Calculated properties

monoclinic gallia, substitutional Sr impurity at the Ga site, 6-fold O-coordinated Ga site, mean distance 2.00 Å, total magnetic moment 1 μB for q = +2 and 2 μB for q = +1 | HISS (remark: the same atoms are lower as another defect; the spin is unsure; may be a broken-symmetry spin state; such values missed their lab check) | vertical transition energy for radiative electron capture, initial charge state +2: 3.25 eV
ordered Hf₀.₅Zr₀.₅O₂ (Pc, monoclinic), pair made of a substitutional Ga impurity at the Hf site and a vacancy on the O sublattice, O position, neighbour shell 2 Hf + 1 Zr averaging 2.11 Å, spin moment 1 μB at q = -2, 0 μB at q = -3 | DD-r²SCAN (remark: it has rearranged away from the named sites; the host also self-traps holes; such values missed their lab check) | Eem for hole capture at q = -3 (vertical, if radiative): 4.76 eV
m-zirconium oxide, substitutional Bi impurity at the Zr site, M_tot = 1 μ_B at q = 0, M_tot = 0 μ_B at q = -1 | HISS (remark: one charge is never the lowest (negative U); the host also self-traps holes; such values missed their lab check) | Eem for hole capture at q = -1 (vertical, if radiative): 1.35 eV | vertical valence-band-to-defect transition energy, initial charge 0: 3.40 eV
monoclinic hafnium dioxide (P2₁/c, monoclinic), pair made of a vacancy on the O sublattice and an interstitial H atom, 3-fold Hf-coordinated O site, mean distance 2.08 Å, total magnetic moment 1 μB for q = +2 and 0 μB for q = +1, metastable configuration for q = +1 | HISS (remark: one charge is never the lowest (negative U); the pair isn't bound at some charges; such values missed their lab check) | vertical transition energy for radiative electron capture, initial charge state +2: 0.88 eV | vertical optical transition energy for electron ionization at q = +1: 3.09 eV
rutile titania, substitutional Ir impurity at the Ti site, M_tot = 2 μ_B at q = +3, M_tot = 3 μ_B at q = +2 | HISS (remark: the spin is unsure; depends on the cell's size; such values missed their lab check) | vertical transition energy for radiative electron capture, initial charge state +3: 2.64 eV
alpha-aluminium oxide (R3̄c, rhombohedral), substitutional Re impurity at the Al site, M_tot = 3 μ_B at q = +1, M_tot = 2 μ_B at q = 0 | HISS (remark: such values missed their lab check) | vertical transition energy for radiative electron capture, initial charge state +1: 2.99 eV | vertical optical transition energy for electron ionization at q = 0: 5.25 eV | Eem for hole capture at q = 0 (vertical, if radiative): 4.19 eV | vertical valence-band-to-defect transition energy, initial charge +1: 6.46 eV
4H-carborundum (P6₃mc, hexagonal), pair made of a Si antisite on the C site and an interstitial O atom, hexagonal C site, spin moment 0 μB in charge state +2 and 1 μB in charge state +1, metastable in charge state +1 | DD-r²SCAN (remark: one charge is never the lowest (negative U); such values missed their lab check) | vertical transition energy for radiative electron capture, initial charge state +2: 0.81 eV | vertical optical transition energy for electron ionization at q = +1: 3.05 eV | Eem for hole capture at q = +1 (vertical, if radiative): 0.46 eV | vertical valence-band-to-defect transition energy, initial charge +2: 2.69 eV
alpha-quartz silicon dioxide, pair made of a substitutional P impurity at the Si site and a native O interstitial, total magnetic moment 1 μB for q = 0 and 0 μB for q = -1, metastable configuration at q = -1 | HISS (remark: such values missed their lab check) | vertical transition energy for radiative electron capture, initial charge state 0: 2.77 eV | vertical optical transition energy for electron ionization at q = -1: 6.22 eV | Eem for hole capture at q = -1 (vertical, if radiative): 2.75 eV | vertical valence-band-to-defect transition energy, initial charge 0: 6.20 eV
cubic diamond (carbon), pair made of substitutional Ge and an interstitial H atom, M_tot = 0 μ_B at q = +1, M_tot = 1 μ_B at q = 0 | r2SCAN meta-GGA (remark: it has rearranged away from the named sites; the pair isn't bound at some charges; such energies were too low in their lab check) | vertical transition energy for radiative electron capture, initial charge state +1: 3.08 eV | vertical optical transition energy for electron ionization at q = 0: 3.60 eV | Eem for hole capture at q = 0 (vertical, if radiative): 0.76 eV | vertical valence-band-to-defect transition energy, initial charge +1: 1.28 eV